bare a-HfO2 surface, surface Hf atom (bonded to 5 O, and to S of the adsorbate; 1.7 Å below the adsorbate-free surface's top heavy atom) beside reacted H2S (split into SH (on Hf) and H (on O)), adsorption density 0.84 nm⁻² | PBEsol ΔSCF on r2SCAN+rVV10 geometries (remark: its lab check passed, but had no case like this; one small patch, and a learned potential made the glass; other products may be lower; less sure for a transition metal in a compound) | Hf 4f7/2 core-level shift with respect to the substrate line: 0.01 eV
cubic yttrium oxide, vacancy–nitrogen complex (V_Y–N_O), charge +4, C1 symmetry, local vibrational mode: the 3rd highest of 6, mostly of atoms other than the defect's N | r2SCAN (remark: its lab check passed, but had no case like this) | harm. freq.: 1072 cm-1
the reaction Ir(acac)* + O* → Ir(CH3C(O)CHC(CH2)O)* + OH* on Ir(100), acac: acetylacetonate | r2SCAN+rVV10//rev-vdW-DF2 (remark: this method puts whole depositions too far uphill) | reaction energy at infinite separation of the adsorbed species: -0.67 eV
wurtzite indium nitride, tantalum replacing indium (Ta_In), defect charge of +2 | r2SCAN | on-site IFC of Ta (softest axis): 33.4 eV/Å² | intermediate principal on-site spring constant k_mid of tantalum: 34.9 eV/Å² | maximum principal value of the onsite force-constant tensor Φ_ii of the tantalum atom: 34.9 eV/Å²
orthorhombic Au2Ca [Imma] | PBEsol + Boltzmann transport (remark: the same calculation in r2SCAN missed its lab check) | a-axis phonon-limited resistivity at 295 K: 8.36 μΩ-cm | ρ_ph along the b axis at 295 K: 15.0 μΩ-cm | c-axis phonon-limited resistivity at 295 K: 11.1 μΩ-cm | directionally averaged electron-phonon resistivity at 295 K: 10.9 μΩ-cm
the gas-phase oxidative addition Pt(CH3)2(cod) + H2S → PtH(CH3)2(cod)(SH), cod: 1,5-cyclooctadiene | ωB97M-V//ωB97X-D3(BJ) | κ_Eckart (highest TS, 100 °C): 1.1 | κ_Eckart (highest TS, 200 °C): 1 | κ_Eckart (highest TS, 300 °C): 1 | κ_Eckart (highest TS, 400 °C): 1
non-crystalline In–Ga–Zn oxide with [In]:[Ga]:[Zn] = 1:3:6, O atom (bonded to 2 Ga and 1 Zn; 2.73 Å from the defect) at an O vacancy holding one H (charge +1; as H on metal; the missing O was bonded to 2 Ga and 1 Zn; nearest metals Ga at 1.8 Å, Ga at 1.8 Å, Zn at 2.6 Å, Zn at 3.2 Å and Ga at 3.4 Å) | LAK on r2SCAN geometries (remark: such values missed their lab check; a learned potential made the glass) | ¹⁷O C_Q: 4.60 MHz
isolated slab with 8 metal-atom layers built from bulk P42/nmc Hf0.5Zr0.5O2 in the (112) orientation, hkl relative to a 3.6 Å × 3.6 Å × 5.2 Å cell, alternating Hf and Zr cation planes, each surface covered with 1 HCl per 37 Å² cell | r2SCAN+rVV10 (remark: not checked against measurements; it may have no barrier to the lower form; sensitive to the arrangement of H; only metastable; the k-mesh can miss a band edge) | electron affinity (EA) from the bulk conduction band minimum, higher-vacuum-level face: 4.14 eV | electron affinity E_vac − E_C (bulk E_C, lower of the two faces' vacuum levels): 4.00 eV